Simulation summary

Task: estimate the DFT-PBEsol result for Cd3BeS4 (I-42m, no. 121).
Answer: static dielectric constant 9.6

Experiment gives Nb2O5 (amorphous) a static permittivity of 40.
Q: What does DFT-PBEsol give for Nb2O5 (C2/m)?
A: The static dielectric constant is 30.0.